Calculated properties

With RPBE, we obtain for Al diffusion along the (10-12)[1-210] symmetric tilt grain boundary in hcp Ru (remark: the same calculation in r2SCAN missed its lab check; may depend on the cell's width) a migration activation energy E_m of interstitial(cy) Al parallel to [101̄1̄] of 1.45 eV.